Computed values

[PET-OMat-S (machine-learned potential)] Ga1 La5 Ru2 (Fmmm), Pb substituting for Ga, on 1 of 4 sublattice sites: substitution energy = -0.32 eV
[r2SCAN] Al1 N2 Sc1 (P3m1), Ge substituting for Al (site 1 of 2), on 1 of 8 sublattice sites: substitution energy = 4.31 eV
[HSE06] strontium pyrotantalate (Cmcm), Y substituting for Sr (12-fold site), on 1 of 8 sublattice sites: substitution energy = 0.88 eV
[PBEsol] NiBiTe (Pmn21), Co substituting for Ni, 1 in 8: substitution energy = 0.21 eV